Calculated properties

| crystal | system | method | remark | result |
|---|---|---|---|---|
| hexagonal NbN(10-10)/monoclinic Ga2O3(100) stack | - | r2SCAN+rVV10 | - | closest atomic contact across the interface 1.96 Å; interface dipole barrier 0.49 eV |
| H as an interstitial at the interface of Pt(110) on β-Ga2O3(100) | 1.89×10¹⁴ per cm² | r²SCAN | a lone dopant may differ; an idealized interface; this method failed its lab check on Si and Ge | ΦBn 0.40 eV; hole barrier height 2.62 eV |
| Ag(111)/Sn-ended CaSnO3(010) interface | - | r2SCAN+rVV10 | this method failed a lab check: a work of adhesion's change between two substrates | work of separation 1.23 J/m^2; W_adh (upper limit 2 × metal surface energy) 1.23 J/m^2; Young contact angle θY 90 ° |
| interface between TiS and ZnO(0001) | - | r2SCAN with HSE06 band edges | this method failed its lab check | electron barrier height -0.74 eV; hole barrier height 3.24 eV |
| Tc(0001)/VFeSb(110) Schottky contact | - | r2SCAN+rVV10 with HSE06 band edges | this method failed a lab check: a barrier's change between two metals on one substrate | electron barrier height 0.57 eV; hole barrier height 0.87 eV |
| interface between V3B2 and β-Ga2O3(001) | - | r²SCAN | - | specific interfacial energy 0.87 J/m^2 |
| interface between TiRu and GaN(0001) | - | r2SCAN with HSE06 band edges | this method failed its lab check | electron barrier height 0.46 eV; hole barrier height 2.69 eV |
| YN(100)/TiS2(0001) stack | - | r2SCAN+rVV10 | - | work of separation 0.83 J/m^2; closest atomic contact across the interface 2.95 Å; interface dipole barrier -2.39 eV |
| Sb(01-15)/Zn2V2O7(110) stack | - | r2SCAN+rVV10 | - | closest atomic contact across the interface 2.71 Å; interface dipole barrier -0.99 eV |
| Hf2Si on AlN(0001) | - | r²SCAN | - | specific interfacial energy 2.06 J/m^2 |
| Ir3Ti/SiO2 | - | r²SCAN | a learned potential made the glass | EWF 4.445 eV; vacuum work function of the separated metal slab 4.352 eV; unrelaxed work of adhesion 1.141 J/m^2 |
| CuGaS2(101)/Sr2B2O5(100) stack | - | r2SCAN+rVV10 | - | work of separation 1.23 J/m^2; closest atomic contact across the interface 1.89 Å; interface dipole barrier 2.84 eV |